DFT results

Formula; Case; Functional; Remark; Isotropic ¹⁷⁷Hf hyperfine coupling a [MHz]; Axial ¹⁷⁷Hf hyperfine coupling b (A∥ = a + 2b) [MHz]
monoclinic HfO₂; Se dopant on an O site (Se_O), charge +3, spin 1/2, on the O site with 3 Hf at a mean 2.08 Å, about C1 symmetry, nucleus: Hf with 6 O at 2.00 to 2.30 Å and 1 Se at 2.55 Å, 2.55 Å from the atom with the most spin; DD-PBE0 on HSE06 geometries; "this charge is never the stable one; the isotropic part lacks core polarization"; -7.66; 0.73